Crystal & Case & Theory & Remark & Result \\
\hline
amorphous Si3N4 film surface with NH2 and NH site densities of 4.3 and 4.3 nm⁻², respectively & MoCl5 adsorbed on a full inhibitor layer of pivalic acid (bound by tBuCOOH + NH2* → C5H9O2* + NH3; 3.4 per nm²), 1.16 nm² supercell, gas pressure 10 Pa & transition-state theory on HSE06-D3(BJ)//r2SCAN+rVV10 & not checked against measurements; its electronic state is in doubt; one patch of a glass that a learned potential made; the slab has a lower form; with estimated vibrations & log₁₀ of the equilibrium fractional surface coverage of the undissociated molecule at 400 °C, reactions excluded -10.0 \\
LaCl3(10-10) & reaction La(CH3)* + 2 Cl* → La vacancy + LaCl2(CH3)(g) at a top La atom (originally bonded to 8 Cl), 1.96 nm² cell & ωB97M-V//r2SCAN+rVV10 & not checked against measurements & energy change on desorption of the etch product 5.24 eV \\